compound	space group	system	theory	remark	result
Ba₂YTaO₆ (barium yttrium tantalate)	I4/m, tetragonal	point defect V_Ba	HSE06	-	(0/−2) level relative to the valence band maximum 0.71 eV; (0/−2) level's depth below the conduction band minimum 4.35 eV
β-silicon nitride	-	point defect Sn_Si	HSE06	further charges may be stable	(0/−2) level relative to the valence band maximum 4.33 eV; (0/−2) level's depth below the conduction band minimum 1.44 eV
LiSr4Si4N8F	P4nc	(110) surface, ending in half a plane of N over Si	r2SCAN	-	depth of empty surface states below the conduction band minimum 0.46 eV; tensile surface stress τ averaged over in-plane directions -0.5 N/m
EuAuAs (0001) surface	P6₃/mmc, hexagonal	terminated by half a layer of Eu, with AuAs beneath	r2SCAN	-	surface energy per unit area 0.96 J/m²
ThP₂ (102) surface	Pnma, orthorhombic	terminated by half a layer of P, with P beneath	r2SCAN	-	work function φ 4.77 eV
Sn₅(BF₄)F₉	P2₁/c, monoclinic	point defect Ge_B	r²SCAN+rVV10 with HSE06 band edges	-	unpaired-electron count n_unp at a net charge of +1 0.00; unpaired-electron count n_unp at a net charge of 0 1; unpaired-electron count n_unp at a net charge of -1 0.00
Ta₀.₅Mo₀.₅Se₂	P6₃/mmc, hexagonal	statistically disordered mixed crystal	r²SCAN+rVV10	-	ΔH_f -0.84 eV/atom
C40 VSi2	P6422	(10-10) surface, ending in V over 2 Si and, on the other side, ending in 2 Si over Si	r2SCAN	-	mean surface energy γ 2.36 J/m²; mean surface stress (f_xx + f_yy)/2 (tension positive) 1.4 N/m
TmMgGa	P-62m	(0001) surface, ending in Mg3Ga2 over Tm3Ga	r2SCAN	-	work function φ 3.74 eV
Sr2HfGeO6	P4/mmm	(110) surface, ending in half a plane of O over Sr2HfGeO2, from the bulk band edges	r2SCAN	-	E_vac − E_CBM 3.76 eV
Sn₇GeO₁₆	Immm, orthorhombic	point defect Hᵢ	HSE06	-	(+1/0) level relative to the valence band maximum 2.81 eV; (+1/0) level's depth below the conduction band minimum 0.02 eV
wurtzite gallium(III) nitride	-	F_N–Si_Ga center	r2SCAN	-	(+3/+1) level relative to the valence band maximum 1.49 eV
CaZn₂N₂ (101̄1) surface	P3̄m1, trigonal	Zn-terminated, with N beneath, from the bulk band edges	r2SCAN	-	VBM depth below vacuum 3.44 eV
AlGeO₃	P3̄1m, trigonal	point defect V_O, in the growth that favours it most	r²SCAN with HSE06 band edges	-	formation energy in the +2 charge state with the Fermi level at the valence band maximum -1.12 eV; formation energy in the +1 charge state with the Fermi level at the valence band maximum 0.23 eV; formation energy in the 0 charge state with the Fermi level at the valence band maximum 1.96 eV
ZnC2O4	P21/c	(010) surface, ending in 2 O over C, from the bulk band edges	r2SCAN	-	E_vac − E_CBM 4.32 eV
AsS2	P-1	(-111) surface, ending in AsS over S	r²SCAN+rVV10	-	outward displacement of the outermost As atoms relative to the slab centre -0.38 Å; outward displacement of the outermost S atoms relative to the slab centre 0.04 Å
orthorhombic cadmium diphosphide	-	point defect C_P, site 4a at 0.01 0.73 0.15	r²SCAN with HSE06 band edges	-	unpaired-electron count n_unp at a net charge of +1 0.00; unpaired-electron count n_unp at a net charge of 0 1; unpaired-electron count n_unp at a net charge of -1 0.00
Ba₂ReO₅ (001) surface	Pnma, orthorhombic	Ba-terminated, with O beneath	r2SCAN	The ionisation energy lies outside the usual range, so it may be wrong	site-projected magnetic moment of the outermost Re atoms 0.33 μ_B
Dy₃AgGeS₇	P6₃, hexagonal	point defect Sb_Ge	r²SCAN with HSE06 band edges	-	unpaired-electron count n_unp at a net charge of +1 0.00; unpaired-electron count n_unp at a net charge of 0 1; unpaired-electron count n_unp at a net charge of -1 0.00
SrSi₇N₁₀	Pc, monoclinic	point defect Si_N, site 2a at 0.2 0.16 0.33	r²SCAN with HSE06 band edges	further charges may be stable	(0/−1) level relative to the valence band maximum 3.06 eV; (0/−1) level's depth below the conduction band minimum 2.26 eV
Hf₃Si (101) surface	I4/mmm, tetragonal	terminated by half a layer of Si, with Hf beneath	r2SCAN	-	tensile surface stress τ averaged over in-plane directions 2.4 N/m
Hf₀.₇₅Mn₀.₂₅CoGe	Pnma, orthorhombic	statistically disordered mixed crystal	r2SCAN	-	mixing enthalpy 20.8 meV/atom; ΔH_mix/[x(1 − x)] 0.333 eV per shared site; total spin moment per atom 0.58 Bohr magnetons per atom; D_calc 10.48 g/cm³; (V − V_Vegard)/V_Vegard 1.3 %
bixbyite indium(III) oxide	Ia3̄, cubic	migration of the W interstitial, 6+ charge state	r2SCAN	r2SCAN's barrier changed by -1.14 eV from the smaller supercell to the larger, so it may not be converged in the cell's size; In r2SCAN a form with the displaced host atom further from the guest, or the host further rearranged, lies up to 1.2 eV below the lowest compact form	three-dimensional migration energy 1.99 eV
HfZrO4	Pc	Ga on Hf's site next to La on Zr's site, an ordered alloy	PBE0	the host may rearrange around Ga_Hf–La_Zr(0)	(0/−2) level relative to the valence band maximum 1.87 eV